At the HISS level, Al4PAs3 (P3m1) shows a calculated minimum direct energy gap of 2.956 eV and a harmonic average of the effective mass of holes over crystal directions of 0.339 m_e.
At the PET-OMAD-S (machine-learned potential) level, Cd4ZnS5 (Imm2) shows a lowest optical phonon frequency at Γ (imaginary shown as negative) of 41.80 cm⁻¹.
At the MACE-MPA-0 (machine-learned potential) level, ReIr4 (I4/m) shows a K0 of 400 GPa.
According to r2SCAN, a Zn dopant on a Ga site in ZrAuGa (Pnma) (1/8 substitution) (remark: doubtful: the cells may differ in a second way, such as a distortion that only some of them made, so their differences needn't come from the stated change) has a unit cell dimension a of 6.544 angstrom, a lattice constant b of 4.385 angstrom, a cell parameter along the c axis of 7.624 angstrom, a ⟨d⟩ from the doped site to its 9 NNs of 2.835 angstrom and a volume change per atom of 1.141 %.
According to r2SCAN, Y2Rh2Zn (100) (Immm) (slab thickness = 10.2 Å) (remark: doubtful) has an electronic DOS in a window of about ±0.2 eV centered on the Fermi energy of 0.509 states/eV per atom.
At the LDA level, a neutral P vacancy (site 2 of 2) in GaAl5N4P2 (Cm) (24-atom cell, from the pure elements) (remark: doubtful: it includes the strain energy of another functional's geometry) shows an E_form of 2.63 eV.
According to PBEsol, marcasite FeS2 (100) (Pnnm) (slab thickness = 11.0 Å) has a surface formation energy of 2.15 J m-2.
According to PET-MAD-S 1.6 (machine-learned potential), Au2AgZn (110) (P4/mmm) (slab thickness = 8.5 Å) has a surface formation energy of 0.98 J m-2.